tetragonal ordered Mg$_{0.5}$Zn$_{0.5}$Se (P$\bar{4}$m2), rhodium substituting for zinc ($\mathrm{Rh_{Zn}}$), ordered alloy; r2SCAN+rVV10; shortest Rh–Se separation, defect charge +2 2.39 Å; Δr(Rh) from the lattice site, q = +2 0.13 Å; shortest Rh–Se separation, defect charge +1 2.45 Å; Δr(Rh) from the lattice site, q = +1 0.02 Å; shortest Rh–Se separation, defect charge 0 2.52 Å; Δr(Rh) from the lattice site, q = 0 0.01 Å